DFT results

Task: estimate the HSE06 (on a learned potential's structures, which DFT didn't relax again where its forces were small, with any size correction from that potential's own relaxations, and in HSE06's lattice) result for Nb2O4Sr in Pbcm (ion: O, by: vacancy, charge: 0, directions: 1).
Answer: migration barrier for O by vacancies in a neutral cell along the easiest path, by HSE06 2.55 eV